DFT results

HfNb3Sn2 (space group Amm2) by LAK (remark: doubtful: it includes the strain energy of another functional's geometry) -> formation enthalpy -0.14 eV/atom
L10 PtV by optB86b-vdW -> formation enthalpy -0.57 eV/atom